{"compound": "Tl3OCl", "space_group": "P63/mmc", "method": "r2SCAN+rVV10", "nearest neighbours (Tl–O) [Å]": 2.52, "nearest neighbours (Tl–Cl) [Å]": 3.43}
{"compound": "Zn₂RhBa", "space_group": "Cmcm, #63", "method": "r2SCAN", "states at the Fermi level [per eV per atom]": 0.63}
{"compound": "Am₂CePo₃", "space_group": "Immm, #71", "method": "r2SCAN+rVV10", "electrons per atom (filled shells, Am 5f)": 6.9, "band centre from the Fermi level (filled shells, Am 5f) [eV]": -0.90, "electrons per atom (filled shells, Po 6p)": 4.3, "band centre from the Fermi level (filled shells, Po 6p) [eV]": -3.65}
{"compound": "Mo₃InLiO₈", "space_group": "P3m1, #156", "method": "r2SCAN+U", "volume [Å³/atom]": 11.0}